Computed values

Calculations on the reaction Co(EtCp)2* → Co(cyclo[C(CHCH3)CHCHCHCH])(EtCp)* + H* on Si-terminated CoSi2(111) precovered with 16.1 Si per nm² (1.49 nm² cell) with rev-vdW-DF2 yield a carbon-hydrogen distance in the activated complex (bond being broken) of 1.93 Å, an imaginary frequency of the transition state (magnitude, rigid slab) of 176 cm^-1, a net atomic Bader charges summed over the adsorbate in the transition state of -0.73 e and a ZPE(TS) − ZPE(reactant state) of -0.20 eV. Calculations on the reaction CH3CH(CH3)CH3* → CH3CH(CH2)CH3* + H* on Al-terminated γ-TiAl(110) precovered with 4.4 Al(CH3) per nm² (1.37 nm² cell) with rev-vdW-DF2 yield a carbon-hydrogen distance in the activated complex (bond being broken) of 1.60 Å, an imaginary frequency of the transition state (magnitude, rigid slab) of 1132 cm^-1, a net atomic Bader charges summed over the adsorbate in the transition state of -0.99 e and a ZPE(TS) − ZPE(reactant state) of -0.19 eV.